DFT results

formula	space group	system	functional	remark	result
HgV₂O₆	#61	-	r2SCAN+rVV10	-	bulk modulus 111 GPa
NaYOs3Si3	P4/nmm	-	r²SCAN	-	density 8.94 g/cm³; energy above competing phases 121 meV/atom; cohesive energy 5.91 eV/atom; states at Fermi level 0.47 per eV per atom
La₂Te₃	#70	-	r2SCAN+rVV10	-	bulk modulus 28 GPa
Ti₂TaP₆SeO₂₄	#146	-	r2SCANh	-	formation energy -2.43 eV/atom
AcGe2	I41/amd	-	r²SCAN	-	shear modulus 20 GPa; Young's modulus 54 GPa
Na4Pd7Ga6	Im-3m	(211) surface	r²SCAN	-	work function 3.35 eV
Zr₂₅Pd₃Ge₁₂	#193	-	r²SCAN	-	magnetic moment 0.00 μB/atom
NaLaS₂	#166	-	r²SCAN	-	volume 25.6 Å³/atom
Sc2HfWOs4	R-3m	-	r²SCAN	-	volume 16.1 Å³/atom
InAl3Sb4	Pmn21	-	r²SCAN	-	electronic permittivity by r2SCAN 10.73
NaMnZnIn₁₄As₁₆	#5	-	r²SCAN	-	shear modulus 26 GPa; Young's modulus 67 GPa
NaCl-type MnN	-	(110) slab	r²SCAN	-	adsorption energy of whole H2O in r2SCAN -0.67 eV
PbVBO₅	#152	-	r2SCAN+rVV10	-	density 5.62 g/cm³; energy above competing phases 45 meV/atom; cohesive energy 5.88 eV/atom
Zr₂SiN₄	#227	-	r2SCANh	-	density 5.39 g/cm³; energy above competing phases 327 meV/atom
Ti₈SnO	#20	(110) slab	r²SCAN	perhaps lowered by a distortion	surface energy 1.88 J/m2
Cs₆Sc₈O₁₅	#12	-	DFT-LDA	-	volume 15.8 Å³/atom
Eu₄ZrN₄	#15	hydrogen interstitial	r²SCAN	-	binding energy of one added H atom 1.17 eV; volume that one added H atom takes up -1.1 Å³; change of the cell's net moment with one H atom added -0.82 μB
AuO₂	#136	-	r2SCAN+rVV10	with most of the surface rearranged	mean surface energy of the equilibrium shape 1.08 J/m²; share of the equilibrium shape on its main form of face 63 %; flatness of the equilibrium shape 1; elongation of the equilibrium shape 1.27; sphericity of the equilibrium shape 0.93; formation energy of a 5 nm particle 0.160 eV per atom
Ca₃SiO	#166	(112̄0) slab	r²SCAN	-	surface energy 0.91 J/m2
ZnBeSe₂	#33	substitutional arsenic on the selenium site	r2SCAN+rVV10, against HSE06's band edges	-	defect's acceptor level, above the valence-band top 0.86 eV; defect's deepest level, from the nearer band edge 0.86 eV; peak energy of the acceptor's emission 2.46 eV; defect's classical barrier to capture 3.99 eV
Mg₃Hf₄TiN₈	#115	-	revTPSS	-	density 8.98 g/cm³; states at Fermi level 0.16 per eV per atom
GeSeS	#137	-	r²SCAN	-	formation energy -0.29 eV/atom
Hf3N4	P63/m	(12-30) surface	r²SCAN	-	surface energy 1.50 J/m2
Ca3O(CO4)	Pnma	-	r²SCAN	-	bulk modulus 110 GPa
ZnAlTaO₅	#9	-	r²SCAN	-	formation energy -2.77 eV/atom
HfCu₂Si₂	#139	-	r²SCAN	-	theoretical band gap 0.00 eV
IrPt₁₄CuSi₈	#111	-	OFR2	-	formation energy -0.67 eV/atom
NbReO6	P-1	-	r2SCAN+rVV10	-	volume 12.3 Å³/atom
Ba₂TiO₄	#62	-	HSE	-	theoretical band gap 3.52 eV
rhombohedral B₁₃C₂	-	(202̄5) slab	r²SCAN	-	surface energy 2.86 J/m2
BHS	#160	(112̄3) slab	r2SCAN+rVV10	-	surface energy 0.49 J/m2
IrPd2BiSbTe	Pnma	-	GGA-PBEsol	-	density 11.48 g/cm³; energy above competing phases 96 meV/atom; states at Fermi level 0.35 per eV per atom